tetragonal Ruddlesden-Popper Sr3Hf2O7 [I4/mmm] / derived from a search for surface states (r²SCAN) / fraction of the bulk semilocal band gap retained at the surface: 90 %